- Zn2CoF6 (space group R3): r2SCAN+U magnetization M 0.00 Bohr magnetons per atom
- Ba2Sr3LaTe6 (space group C2/m): r2SCAN+rVV10 magnetization M 0.00 Bohr magnetons per atom
- K4Ru2H7P4O18 (space group P21/c): r2SCAN magnetization M 0.09 Bohr magnetons per atom
- C12H13CuN3O6 (space group P-1): r2SCAN+rVV10 magnetization M 0.00 Bohr magnetons per atom
- TiPt3Zn2 (space group P4/mmm): r2SCAN magnetization M 0.00 Bohr magnetons per atom
- Mn3TeO8 (space group P1): r2SCAN+U magnetization M 0.00 Bohr magnetons per atom
- Tl2CrPuS4 (space group P2/m): r2SCAN magnetization M 1.00 Bohr magnetons per atom
- V2FeIr9 (space group P4/mmm): r2SCAN magnetization M 0.00 Bohr magnetons per atom